{"compound": "HfZrSn2Se8", "system": "freestanding sheet", "method": "MS2", "remark": "doubtful: it includes the strain energy of another functional's geometry", "mixing enthalpy ΔH_mix with respect to ZrSnSe4 and HfSnSe4 in the same 2D structure [meV per atom]": 0.038}